At the r2SCAN+rVV10 level, Fm-3m Ag(110) on Fm-3m Li3Sb(110), fit 2 (remark: this method failed a lab check: work of separation) shows a work of separation of 1.22 J/m2.